When La3AuIn2 [P4/mmm] is calculated with r2SCAN, the number of 5s electrons per indium atom in filled states is 1.2, the barycentre of the filled part of the In 5s band referenced to the Fermi energy is -5.26 eV, the number of 5p electrons per indium atom in filled states is 2.0 and the barycentre of the filled part of the In 5p band referenced to the Fermi energy is -1.38 eV.